## magnesium titanium sulfide (MgTi4S8) (#166), P_{S} (3-fold site), site fraction 1/32
PBEsol results
density of electronic states g(E) within roughly 0.4 eV on either side of the Fermi level: 0.410 states/eV per atom

## fluorite-type PtSn2, Lu_{Pt}, site fraction 1/8
vdW-DF-cx results
density of electronic states g(E) within roughly 0.4 eV on either side of the Fermi level: 0.388 states/eV per atom

## TiTa2W5 (I4/mmm), neutral Ti vacancy, 32-atom cell
PBEsol results
density of electronic states g(E) within roughly 0.4 eV on either side of the Fermi level: 0.748 states/eV per atom

## Nb-Ir compound Nb5Ir7 (#25)
r2SCAN results
density of electronic states g(E) within roughly 0.4 eV on either side of the Fermi level: 0.773 states/eV per atom

## LaRhNiSnAs (#129), neutral As_{Rh}, 30-atom simulation cell
r2SCAN results
density of electronic states g(E) within roughly 0.4 eV on either side of the Fermi level: 0.506 states/eV per atom

## La-Rh-Zn compound La6RhZn2 (#189), neutral Zn_{i}, 27-atom simulation cell
r2SCAN results
density of electronic states g(E) within roughly 0.4 eV on either side of the Fermi level: 1.082 states/eV per atom

## La2Ni2GeSi (#187), neutral v_{Ge}, 24-atom simulation cell
AM05 results
density of electronic states g(E) within roughly 0.4 eV on either side of the Fermi level: 0.931 states/eV per atom

## Nb-Pd compound Nb3Pd2 (#139), neutral B_{i}, 25-atom simulation cell
r2SCAN+D3(BJ)-ATM results
density of electronic states g(E) within roughly 0.4 eV on either side of the Fermi level: 0.672 states/eV per atom

## titanium iridium silicide (Ti2IrSi2) (#12)
vdW-DF3-opt1 results
density of electronic states g(E) within roughly 0.4 eV on either side of the Fermi level: 0.643 states/eV per atom

## Rh-Co-Ni-Al compound RhCo6Ni2Al3 (#69)
BEEF-vdW results
density of electronic states g(E) within roughly 0.4 eV on either side of the Fermi level: 1.107 states/eV per atom
near-E_F spin polarization: -61.11 %
largest atomic spin magnetic moment: 1.538 Bohr magnetons

## Ti-Au compound TiAu4 (#12), Co_{Ti}, site fraction 1/6
HSE06 results
density of electronic states g(E) within roughly 0.4 eV on either side of the Fermi level: 0.256 states/eV per atom
near-E_F spin polarization: -5.13 %
M_tot per cell: 3.313 Bohr magnetons
largest atomic spin magnetic moment: 2.075 Bohr magnetons

## SrCuO2 (Cmcm), Zr substituting for Cu, 1 in 8
PBEsol results
density of electronic states g(E) within roughly 0.4 eV on either side of the Fermi level: 0.287 states/eV per atom

## scandium tin antimonide (Sc8SnSb5) (#82), As_{Sb} (site 1 of 2), site fraction 1/10
PBEsol results
density of electronic states g(E) within roughly 0.4 eV on either side of the Fermi level: 0.904 states/eV per atom

## Hf-Ru-Sn compound Hf5Ru6Sn (#71)
r2SCAN results
density of electronic states g(E) within roughly 0.4 eV on either side of the Fermi level: 0.158 states/eV per atom

## zirconium silicide (Zr2Si) (#140), W_{Zr}, site fraction 1/16
HSE06 results
density of electronic states g(E) within roughly 0.4 eV on either side of the Fermi level: 0.354 states/eV per atom

## Ti-Rh-Zn compound Ti3RhZn2 (#99)
PBEsol results
density of electronic states g(E) within roughly 0.4 eV on either side of the Fermi level: 0.769 states/eV per atom

## scandium zinc sulfide (Sc4ZnS2) (#63), neutral v_{Sc} (next to 2 S and 2 Zn), 28-atom simulation cell
r2SCAN results
density of electronic states g(E) within roughly 0.4 eV on either side of the Fermi level: 0.637 states/eV per atom

## Pt-Al compound Pt2Al3 (#164), In_{Al} (6-fold site), site fraction 1/27
BEEF-vdW results
density of electronic states g(E) within roughly 0.4 eV on either side of the Fermi level: 0.207 states/eV per atom

## calcium carbide (CaC12) (#191)
HSE12s results
density of electronic states g(E) within roughly 0.4 eV on either side of the Fermi level: 0.161 states/eV per atom

## cobalt germanide (Co5Ge3) (#193)
PBEsol results
density of electronic states g(E) within roughly 0.4 eV on either side of the Fermi level: 0.981 states/eV per atom
near-E_F spin polarization: -34.50 %
largest atomic spin magnetic moment: 0.718 Bohr magnetons

## Yb-Pt compound YbPt3 (#221)
LAK results
density of electronic states g(E) within roughly 0.4 eV on either side of the Fermi level: 0.785 states/eV per atom

## Ti-Cu-Al compound Ti3CuAl2 (#10)
PBEsol results
density of electronic states g(E) within roughly 0.4 eV on either side of the Fermi level: 0.963 states/eV per atom

## potassium silver fluoride (K3Ag2F7) (#68), neutral v_{Ag}, 24-atom simulation cell
HISS results
density of electronic states g(E) within roughly 0.4 eV on either side of the Fermi level: 0.102 states/eV per atom

## Sc4SnGeO4 (Cmmm)
MGGAC results
density of electronic states g(E) within roughly 0.4 eV on either side of the Fermi level: 0.144 states/eV per atom